Computed values

formula  symmetry  method  rigidity modulus [GPa]  E [GPa]  lab value
L12 scandium trialuminide  Pm$\bar{3}$m  r²SCAN  80  188  shear modulus 68 GPa (L1_2, 298 K), Young's modulus 166 GPa (L1_2, 298 K)
hafnium zirconium carbide Hf$_3$ZrC$_4$  Pm$\bar{3}$m  r2SCAN+rVV10  192  456  -
Ni16AlSn15O48  R3  r2SCAN+U  70  187  -
YScIr$_3$Al intermetallic  R3m  r²SCAN  71  187  -
double perovskite barium indium niobate  -  r²SCAN  87  221  -
wurtz-stannite Li$_2$CdSnS$_4$  -  r²SCAN  16  43  -
bismuth cadmium oxide BiCd$_3$O$_6$  R$\bar{3}$  r²SCAN  34  94  -
barium fluorogermanate (BaGeF$_6$)  R$\bar{3}$m  r²SCAN  28  72  -
potassium lanthanum gold antimonide KLaAu$_2$Sb$_2$  P$\bar{3}$m1  r²SCAN  23  58  -
LaTi$_2$Ir$_2$ intermetallic  I4/mmm  r²SCAN  32  89  -
IrPt$_5$ intermetallic  P$\bar{3}$m1  r²SCAN  75  207  -
RaZrO3  Pm-3m  r²SCAN  100  248  -
radium strontium oxide RaSrO$_2$  R$\bar{3}$m  r²SCAN  42  107  -
BaAl(BO3)F2  P63/m  r²SCAN  44  111  -
ScBC  Cmcm  r2SCAN+rVV10  107  262  -
Y3N2  Fddd  r2SCAN+D4  75  185  -
Ca$_3$Cu$_3$Ga$_8$ intermetallic  Immm  r²SCAN  54  130  -
hafnium zirconium oxide HfZrO  P3m1  r²SCAN  104  263  -
Sn(PO4)F  C2/c  r²SCAN  36  93  -
Y$_4$SbS$_2$  Cmcm  r2SCAN+rVV10  42  109  -
KAgZrS3  Cmcm  r²SCAN  23  57  -
Sr$_2$Cu(BO$_3$)$_2$  P2$_1$/c  r²SCAN  33  88  -
Rh$_3$Al$_4$ intermetallic  R$\bar{3}$m  r²SCAN  74  194  -
Mg26SiSe27  Fm-3m  r²SCAN  46  112  -
Sc3AuN  Imma  r²SCAN  62  159  -
Mg$_{14}$ZnFeSi$_8$O$_{32}$  P$\bar{1}$  r2SCAN+U  80  200  -
Ca$_{12}$Fe$_8$Zr$_8$Si$_3$CO$_{48}$  I$\bar{4}$  r2SCAN+U  65  167  -
Cu$_2$ZnGeTe$_3$Se  Cm  r2SCAN+rVV10  27  71  -
alpha-copper(II) orthovanadate  P$\bar{1}$  r²SCAN  34  87  -
perovskite LuGaO$_3$  Pnma  r²SCAN  96  249  -
cobalt distannide (CoSn$_2$)  I4/mcm  GGA-PBEsol  64  162  -
tantalum metal (Ta)  Im$\bar{3}$m  r²SCAN  67  181  shear modulus 69 GPa (annealed), Young's modulus 186 GPa (body-centered cubic, 298 K)